Simulation summary

| Formula | Method | Result |
|---|---|---|
| TiN/2.5 nm HfO₂/0.4 nm SiO₂ gate stack with 3 N in the O layer | Our DFT code (LDA) | threshold voltage Vth 0.0462 V; log10 gate leakage -4.11 A/cm²; effective work function φ_eff 4.25 eV; work of separation 7.79 J/m² |
| ZrN on 2.3 nm HfO2 and 0.7 nm SiO2, cap plane with 2 Al, oxygen plane with 3 vacant, contact plane with 4 vacant, second plane with 2 O | VASP (PBE) | threshold voltage Vth 0.289 V; areal carrier density in the channel 5.65 10¹²/cm²; effective work function φ_eff 4.50 eV |
| TiC-gated stack of 3-nm-thick HfO₂ on 0.7-nm-thick SiO₂ with 2 O at the second atomic plane and with 3 of the O-plane sites and 4 of the contact-plane sites left empty | Our DFT code (r2SCAN) | threshold voltage Vth 0.146 V; log10 gate leakage -8.53 A/cm²; areal carrier density in the channel 6.98 10¹²/cm²; effective work function φ_eff 4.37 eV |
| WC/2.4 nm HfO₂/0.7 nm SiO₂ gate stack with 3 N in the O layer | Our DFT code (LDA) | threshold voltage Vth 0.141 V; areal carrier density in the channel 7.81 10¹²/cm²; effective work function φ_eff 4.35 eV; work of separation 7.36 J/m² |
| NbC/2.8 nm HfO₂/0.6 nm SiO₂ gate stack with 2 N in the O layer | Our DFT code (LDA) | threshold voltage Vth 0.203 V; log10 gate leakage -7.37 A/cm²; effective work function φ_eff 4.42 eV; work of separation 6.07 J/m² |
| HfN on 2.4 nm HfO2 and 0.5 nm SiO2, oxygen plane with 2 C and 1 N | drift-diffusion with the PBEsol/HSE06 barrier | threshold voltage Vth 0.177 V |
| MoC gate on 1.8 nm of HfO₂ over 0.7 nm of interfacial SiO₂ (2 Al in the atomic plane of the cap) | VASP (PBE) | threshold voltage Vth 0.0693 V; log10 gate leakage -2.89 A/cm²; areal carrier density in the channel 9.91 10¹²/cm²; effective work function φ_eff 4.27 eV |
| NbN/HfO₂ (2.5 nm)/SiO₂ (0.4 nm) with 3 N in the oxygen plane and 4 Pt in the contact plane | VASP (PBE) | threshold voltage Vth 0.921 V; log10 gate leakage -11.6 A/cm²; areal carrier density in the channel 0.000203 10¹²/cm²; effective work function φ_eff 5.12 eV |